Computed values

Q: What does r²SCAN give for La2Sc3Si4 in Pnma?
A: The field gradient Vzz (La) is 10.5 ×10²¹ V/m², the field gradient's asymmetry (La) is 0.49, the quadrupole coupling size (La) is 52.5 MHz and the highest NQR line (La) is 11.0 MHz.

Task: estimate the r²SCAN result for Pt<sub>2</sub>LaSr<sub>3</sub> in C2/m.
Answer: field gradient Vzz (La) -2.86 ×10²¹ V/m², field gradient's asymmetry (La) 0.97, quadrupole coupling size (La) 14.2 MHz and highest NQR line (La) 2.74 MHz

Q: What does r²SCAN give for CeScSi-type TiTbGe?
A: The field gradient Vzz (Ti) is 0.13 ×10²¹ V/m², the field gradient's asymmetry (Ti) is 0.44, the quadrupole coupling size (Ti) is 0.753 MHz, the highest NQR line (Ti) is 0.158 MHz, the field gradient Vzz (Ge) is 0.38 ×10²¹ V/m² and the field gradient's asymmetry (Ge) is 0.00.

Q: What does r2SCAN+U give for FeMn<sub>7</sub>O<sub>10</sub>Cl<sub>3</sub> in Fm-3m?
A: The field gradient Vzz (Fe) is 0.00 ×10²¹ V/m², the field gradient Vzz (Cl) is 5.78 ×10²¹ V/m², the field gradient's asymmetry (Cl) is 0.00, the quadrupole coupling size (Cl) is 11.4 MHz and the highest NQR line (Cl) is 5.71 MHz.

Q: What does r²SCAN give for Ti<sub>3</sub>PdS<sub>6</sub> in R-3?
A: The field gradient Vzz (S) is 4.86 ×10²¹ V/m², the field gradient's asymmetry (S) is 0.13, the quadrupole coupling size (S) is 8.16 MHz and the highest NQR line (S) is 4.09 MHz.

Q: What does r²SCAN give for RbNaTcF6 in P-31c?
A: The field gradient Vzz (Rb) is -2.93 ×10²¹ V/m², the field gradient's asymmetry (Rb) is 0.00, the quadrupole coupling size (Rb) is 9.46 MHz, the highest NQR line (Rb) is 4.73 MHz, the field gradient Vzz (Na) is 0.63 ×10²¹ V/m² and the field gradient's asymmetry (Na) is 0.00.

Q: What does r2SCAN+rVV10 give for Bi<sub>4</sub>SnIn<sub>4</sub> in I4/m?
A: The field gradient Vzz (In) is 3.66 ×10²¹ V/m², the field gradient's asymmetry (In) is 0.20, the quadrupole coupling size (In) is 68.3 MHz, the highest NQR line (In) is 11.3 MHz, the field gradient Vzz (Sn) is -7.44 ×10²¹ V/m² and the field gradient's asymmetry (Sn) is 0.00.

Task: estimate the r²SCAN result for Al<sub>4</sub>Pt<sub>3</sub>La<sub>2</sub>Si in P-4m2.
Answer: field gradient Vzz (La) 7.05 ×10²¹ V/m², field gradient's asymmetry (La) 0.90, quadrupole coupling size (La) 35.1 MHz, highest NQR line (La) 6.87 MHz, field gradient Vzz (Si) -5.32 ×10²¹ V/m² and field gradient's asymmetry (Si) 0.00

Task: estimate the r2SCAN+rVV10 result for Cs2TlPaBr8 in P2/m.
Answer: field gradient Vzz (Cs) -7.52 ×10²¹ V/m², field gradient's asymmetry (Cs) 0.54, quadrupole coupling size (Cs) 0.624 MHz, highest NQR line (Cs) 0.130 MHz, field gradient Vzz (Tl) -25.5 ×10²¹ V/m² and field gradient's asymmetry (Tl) 0.24

Q: What does r2SCAN+rVV10 give for Ba<sub>5</sub>OSe<sub>4</sub> in I4?
A: The field gradient Vzz (O) is -1.11 ×10²¹ V/m², the field gradient's asymmetry (O) is 0.00, the quadrupole coupling size (O) is 0.688 MHz, the highest NQR line (O) is 0.206 MHz, the field gradient Vzz (Se) is -2.77 ×10²¹ V/m² and the field gradient's asymmetry (Se) is 0.22.

Q: What does r2SCAN+rVV10 give for Rb<sub>3</sub>P (trirubidium phosphide) in P6<sub>3</sub>/mmc?
A: The field gradient Vzz (P) is 0.79 ×10²¹ V/m² and the field gradient's asymmetry (P) is 0.00.

Q: What does r2SCAN+rVV10 give for SnInBr<sub>3</sub> in R-3?
A: The field gradient Vzz (In) is -2.75 ×10²¹ V/m², the field gradient's asymmetry (In) is 0.00, the quadrupole coupling size (In) is 51.3 MHz, the highest NQR line (In) is 8.54 MHz, the field gradient Vzz (Sn) is -10.0 ×10²¹ V/m² and the field gradient's asymmetry (Sn) is 0.00.

Q: What does r²SCAN give for TiInMnS<sub>3</sub> in Cmcm?
A: The field gradient Vzz (Mn) is -6.52 ×10²¹ V/m², the field gradient's asymmetry (Mn) is 0.17, the quadrupole coupling size (Mn) is 52.0 MHz, the highest NQR line (Mn) is 15.5 MHz, the field gradient Vzz (In) is -4.39 ×10²¹ V/m² and the field gradient's asymmetry (In) is 0.21.

Q: What does r2SCAN+rVV10 give for SbClF10 in Pbcm?
A: The field gradient Vzz (Sb) is -5.62 ×10²¹ V/m², the field gradient's asymmetry (Sb) is 0.21, the quadrupole coupling size (Sb) is 73.8 MHz, the highest NQR line (Sb) is 22.0 MHz, the field gradient Vzz (Cl) is -20.3 ×10²¹ V/m² and the field gradient's asymmetry (Cl) is 0.43.

Q: What does r2SCAN+U give for BaDy2CoO5 in Immm?
A: The field gradient Vzz (Ba) is -9.81 ×10²¹ V/m², the field gradient's asymmetry (Ba) is 0.49, the quadrupole coupling size (Ba) is 56.0 MHz, the highest NQR line (Ba) is 29.1 MHz, the field gradient Vzz (Co) is 13.1 ×10²¹ V/m² and the field gradient's asymmetry (Co) is 0.19.

Q: What does r²SCAN give for BiPd<sub>2</sub>Y in Pmmn?
A: The field gradient Vzz (Bi) is -29.9 ×10²¹ V/m², the field gradient's asymmetry (Bi) is 0.13, the quadrupole coupling size (Bi) is 305 MHz and the highest NQR line (Bi) is 50.8 MHz.

Q: What does r²SCAN give for Ca10Ge6F in I-42m?
A: The field gradient Vzz (F) is 0.86 ×10²¹ V/m² and the field gradient's asymmetry (F) is 0.00.

Q: What does r2SCAN+rVV10 give for La6AsSe3S2 in C2/m?
A: The field gradient Vzz (As) is -0.78 ×10²¹ V/m², the field gradient's asymmetry (As) is 0.93, the quadrupole coupling size (As) is 5.87 MHz, the highest NQR line (As) is 3.33 MHz, the field gradient Vzz (S) is -0.36 ×10²¹ V/m² and the field gradient's asymmetry (S) is 0.51.

Task: estimate the r2SCAN+rVV10 result for AlCu<sub>2</sub>BaSe<sub>4</sub> in I222.
Answer: field gradient Vzz (Ba) 2.84 ×10²¹ V/m², field gradient's asymmetry (Ba) 0.08, quadrupole coupling size (Ba) 16.2 MHz, highest NQR line (Ba) 8.11 MHz, field gradient Vzz (Cu) -2.84 ×10²¹ V/m² and field gradient's asymmetry (Cu) 0.68

Task: estimate the r²SCAN result for Zn<sub>2</sub>Au<sub>3</sub>Ag<sub>2</sub> in C2/m.
Answer: field gradient Vzz (Ag) 3.89 ×10²¹ V/m², field gradient's asymmetry (Ag) 0.01, field gradient Vzz (Zn) -1.15 ×10²¹ V/m², field gradient's asymmetry (Zn) 0.74, quadrupole coupling size (Zn) 3.40 MHz and highest NQR line (Zn) 0.940 MHz

Task: estimate the r2SCAN+rVV10 result for C<sub>10</sub>H<sub>13</sub>Cl<sub>3</sub>N<sub>4</sub>Ni in Cc.
Answer: field gradient Vzz (Ni) 5.14 ×10²¹ V/m², field gradient's asymmetry (Ni) 0.38, quadrupole coupling size (Ni) 20.2 MHz and highest NQR line (Ni) 10.3 MHz

Task: estimate the r2SCAN+rVV10 result for ZrSeI in Pmmn.
Answer: field gradient Vzz (Zr) -2.41 ×10²¹ V/m², field gradient's asymmetry (Zr) 0.49, quadrupole coupling size (Zr) 10.2 MHz, highest NQR line (Zr) 2.94 MHz, field gradient Vzz (Se) -0.69 ×10²¹ V/m² and field gradient's asymmetry (Se) 0.67

Task: estimate the r²SCAN result for Ga<sub>4</sub>Y<sub>3</sub>La in P4/mmm.
Answer: field gradient Vzz (La) -1.88 ×10²¹ V/m², field gradient's asymmetry (La) 0.00, quadrupole coupling size (La) 9.38 MHz, highest NQR line (La) 2.01 MHz, field gradient Vzz (Ga) -0.43 ×10²¹ V/m² and field gradient's asymmetry (Ga) 0.65

Q: What does r²SCAN give for Cu2CdMnS4 in I-42m?
A: The field gradient Vzz (Mn) is -1.91 ×10²¹ V/m², the field gradient's asymmetry (Mn) is 0.00, the quadrupole coupling size (Mn) is 15.2 MHz, the highest NQR line (Mn) is 4.56 MHz, the field gradient Vzz (S) is -0.17 ×10²¹ V/m² and the field gradient's asymmetry (S) is 0.09.

Task: estimate the r²SCAN result for K2NaZnH5 in I4/mcm.
Answer: field gradient Vzz (K) -0.93 ×10²¹ V/m², field gradient's asymmetry (K) 0.98, quadrupole coupling size (K) 1.35 MHz, highest NQR line (K) 0.777 MHz, field gradient Vzz (Na) -0.97 ×10²¹ V/m² and field gradient's asymmetry (Na) 0.00

Q: What does r²SCAN give for Cr<sub>4</sub>Y<sub>2</sub>Si<sub>3</sub>C<sub>3</sub> in C2/c?
A: The field gradient Vzz (Y) is -2.15 ×10²¹ V/m² and the field gradient's asymmetry (Y) is 0.46.

Task: estimate the r²SCAN result for Zr2Cu2GeSiAs2 in P-4m2.
Answer: field gradient Vzz (Zr) 1.48 ×10²¹ V/m², field gradient's asymmetry (Zr) 0.48, quadrupole coupling size (Zr) 6.29 MHz, highest NQR line (Zr) 1.81 MHz, field gradient Vzz (Ge) -13.6 ×10²¹ V/m² and field gradient's asymmetry (Ge) 0.00

Task: estimate the r²SCAN result for SrY2TiN4 in Cmcm.
Answer: field gradient Vzz (Sr) -3.77 ×10²¹ V/m², field gradient's asymmetry (Sr) 0.65, quadrupole coupling size (Sr) 27.8 MHz, highest NQR line (Sr) 4.47 MHz, field gradient Vzz (Y) 3.47 ×10²¹ V/m² and field gradient's asymmetry (Y) 0.23

Q: What does r²SCAN give for AlBa<sub>4</sub>Si<sub>3</sub> in Pmm2?
A: The field gradient Vzz (Al) is 1.76 ×10²¹ V/m², the field gradient's asymmetry (Al) is 0.26, the quadrupole coupling size (Al) is 6.22 MHz and the highest NQR line (Al) is 1.84 MHz.

Q: What does r2SCAN+U give for Cr<sub>3</sub>FeLi<sub>4</sub>O<sub>8</sub> in C2/m?
A: The field gradient Vzz (Fe) is 1.19 ×10²¹ V/m² and the field gradient's asymmetry (Fe) is 0.42.

Q: What does r2SCAN+rVV10 give for K6Au2ICl3 in C2/m?
A: The field gradient Vzz (I) is -3.74 ×10²¹ V/m², the field gradient's asymmetry (I) is 0.56, the quadrupole coupling size (I) is 62.3 MHz and the highest NQR line (I) is 17.7 MHz.

Task: estimate the r²SCAN result for Bi<sub>2</sub>PdRh in P-3m1.
Answer: field gradient Vzz (Bi) 16.5 ×10²¹ V/m², field gradient's asymmetry (Bi) 0.00, quadrupole coupling size (Bi) 169 MHz and highest NQR line (Bi) 28.1 MHz